First-principles data

Co$_2$Fe$_2$Ge(01$\bar{1}$8) (R$\bar{3}$m) by DFT (r2SCAN) => work function 4.4 eV
GaCu$_2$Sc$_3$(01$\bar{1}$2) (P$\bar{3}$m1) by DFT (r2SCAN) => work function 3.3 eV
Al$_2$Nb$_3$(2 1 0) (P4/mbm) by DFT (r2SCAN) => work function 4.1 eV
NiCoSi(0 0 1) (Pnma) by DFT (r2SCAN) => work function 4.6 eV
Ga$_4$ZnMn$_5$(1 0 5) (P4/mmm) by DFT (r2SCAN) => work function 4.5 eV
rock-salt SnSe (Fm-3m), (311) surface by r2SCAN+rVV10 => work function 4.0 eV [experiment: SnSe (Pnma): work function 3.9 eV]
Al$_2$Fe$_3$Ge(10$\bar{1}$2) (P$\bar{3}$m1) by DFT (r2SCAN) => work function 4.4 eV
Hg$_8$Cs(3 0 1) (I4/mmm) by DFT (r2SCAN) => work function 3.0 eV
GaCu$_2$LaGe(1 1 1) (P4/nmm) by DFT (r2SCAN) => work function 3.7 eV
Ti$_2$ScN$_3$(0 1 0) (Immm) by DFT (r2SCAN) => work function 2.5 eV
Ta$_2$HfB$_4$(1 0 0) (Immm) by DFT (r2SCAN) => work function 4.0 eV
PtPdCeGe$_2$(1 0 2) (P4/nmm) by DFT (r2SCAN) => work function 3.9 eV
PtNbGe(0 1 2) (Pnma) by DFT (r2SCAN) => work function 4.5 eV
Bi$_2$SnHg(0 0 1) (Pmmn) by r2SCAN+rVV10 => work function 4.3 eV
Au$_5$Pd$_6$Ge(1 0 0) (Immm) by DFT (r2SCAN) => work function 5.1 eV
Ni$_9$Cr$_2$Ti(1 1 3) (P4/mmm) by DFT (PBEsol) => work function 5.0 eV